Computed values

ZnInGaO4 (indium gallium zinc oxide) (R3m, No. 160), Ca_Ga defect, ordered model, q = -1, n_def = 1×10²⁰ cm⁻³, without phonon-carrier scattering by PBEsol (partly with r2SCAN force constants) + T-matrix and Boltzmann transport (remark: the same calculation in r2SCAN missed its lab check on dopants that give free carriers; the defect's scattering is probably a little low; the real, disordered material conducts heat much less well) => avg. phonon-defect relaxation rate 1/τ_def (f = 1.5 THz) 0.98 ns⁻¹
ethanol vapor adsorbed on unpassivated Cu(110), undissociated, 0.93 molecules/nm² by r2SCAN+rVV10 (remark: this method missed its lab check) => ΔE_ads (negative means binding) -0.87 eV
gaseous AlH(nBu), name: butylhydridoaluminium by G0W0@ωB97X-D3(BJ)//ωB97X-D3(BJ) (remark: not checked against measurements) => negative of the energy of occupied level 7 relative to vacuum, counted from the highest, degenerate levels grouped 12.3 eV, negative of the energy of occupied level 8 relative to vacuum, counted from the highest, degenerate levels grouped 13.1 eV, negative of the energy of occupied level 9 relative to vacuum, counted from the highest, degenerate levels grouped 13.3 eV, negative of the energy of occupied level 10 relative to vacuum, counted from the highest, degenerate levels grouped 14.0 eV, negative of the energy of occupied level 11 relative to vacuum, counted from the highest, degenerate levels grouped 14.7 eV, negative of the energy of occupied level 12 relative to vacuum, counted from the highest, degenerate levels grouped 15.9 eV
BeO (beryllium oxide) (P6_3mc, No. 186), brittle cleavage parallel to the (0001) crystallographic plane, w-structure, fracture between planes separated by 1.65 Å, exposing Be on one side and O on the opposite side by r2SCAN+rVV10 on r2SCAN geometries (remark: not checked against measurements; may depend on the slab's thickness) => relaxed work of separation W_sep in the 1×1 surface cell (both surfaces combined) 9.40 J/m^2, unrelaxed work of separation (both surfaces combined) 10.21 J/m^2